Formula & Space group & System & Method & Result \\
\hline
Ni3Pt7 & C2/m & (11-2) surface & RPBE & adsorption energy of H by RPBE -0.38 eV; adsorption energy of OH by RPBE 0.43 eV; adsorption energy of H less that of OH by RPBE -0.81 eV \\
Sc$_{2}$ZrC$_{2}$ & R-3m & (0001) slab & RPBE & adsorption energy of H by RPBE -0.93 eV \\